First-principles data

KGaSe2 (C2/c) by r2SCAN+rVV10 -> computed energy gap 2.88 eV
NaRhSn (Pnma) by PBEsol -> net spin moment 0.00 Bohr magnetons per atom